{"formula": "rhombohedral NiO₃Zr", "sg": "R-3", "case": "biaxially strained by +1.5% in the (10-10) plane", "xc": "rigid-ion Morse (force field)", "strain energy [meV atom⁻¹]": 4.281, "half-trace of the in-plane stress tensor (compression negative) [GPa]": 3.829}